Simulation summary

When an O vacancy near the interface of monoclinic HfO2(001) on amorphous SiO2 (1.5 Å into the monoclinic HfO2 from interface 1) is calculated with r2SCAN (remark: one site in one model; shallow levels aren't counted), the favoured charge state with the Fermi level at the valence band edge of monoclinic HfO2 is 2 e and the most stable charge state with the Fermi level at the conduction-band minimum of monoclinic HfO2 is 0.00 e.
When substitutional Ge on the Zr site in monoclinic zirconium oxide in P21/c (q = -1, S = 1/2, approximately C1 symmetry) is calculated with PBEsol on HSE06 geometries (remark: this charge is never the stable one), the total germanium spin population is 0.43 electrons, the total oxygen spin population is 0.49 electrons and the total zirconium spin population is 0.08 electrons.